DFT results

Task: estimate the HSEsol result for a (100) slab of AlBaGaTe4 (≈8-Å-thick layer with the outermost Te substituted by Se, indices in the ordered crystal's lattice basis).
Answer: calculated smallest direct gap 2.750 eV

Q: What does MGGAC give for magnesium cyanamide (space group R-3m)?
A: The calculated smallest direct gap is 5.538 eV.

Q: What does HSE12s+SOC give for the (11-20) surface plane of LaSeTeTl (space group R3m) (film 11.2 angstroms in thickness)?
A: The calculated smallest direct gap is 1.770 eV.

Q: What does DFT (LDA) give for the (10-10) surface plane of Al5N6Sc (space group P31m) (film 4.8 angstroms in thickness)?
A: The calculated smallest direct gap is 2.280 eV.

Task: estimate the HSE06+D3 result for ordered Hf0.5Zr0.5S2 (space group C2/c).
Answer: calculated smallest direct gap 2.022 eV

Task: estimate the hybrid DFT (HSE06) result for the (001) surface plane of rocksalt potassium bromide (film 16.4 angstroms in thickness).
Answer: calculated smallest direct gap 5.496 eV
When bulk KBr (NaCl structure, Fm-3m) is measured, the band gap is 7.5 eV (approximate value).

Task: estimate the MS-B86bl result for F3Li2Rb (space group I4/mmm).
Answer: calculated smallest direct gap 8.186 eV

Q: What does hybrid DFT (HSE06) give for the (010) surface plane of CdCu2GeS3Te (space group Cm) (film 11.9 angstroms in thickness)?
A: The calculated smallest direct gap is 1.987 eV.